Calculations on ordered In₀.₅Al₀.₅N [R3m] (biaxially strained by +3% in the (101̄0) plane, cell otherwise fixed) with evGW0@r2SCAN yield a theoretical E_g^dir of 1.569 eV. Experiment gives In0.5Al0.5N (alloy, wurtzite, P63mc) an optical gap of 2.56 eV (film, sputtered on sapphire, degenerate n-type 10^20-10^21 cm-3, Burstein-Moss shifted). With PET-MAD-S 1.6+D3(BJ) (machine-learned potential), we obtain for AgCuGa₂Te₃S [Cm] (biaxially strained by +3% in the (001) plane, cell otherwise fixed) an energy difference ΔE with respect to the unstrained lattice of 16.23 meV per atom and a mean biaxial stress (tension positive) of 3.131 GPa. Calculations on Fr₃CsBr₄Cl₄ [Amm2] with PET-MAD-S 1.6 (machine-learned potential) yield a bulk modulus B_0 of 15 GPa. Calculations on intermetallic TiRuCoGa [F4̄3m] with BEEF-vdW yield a theoretical bandgap energy of 0.00 eV.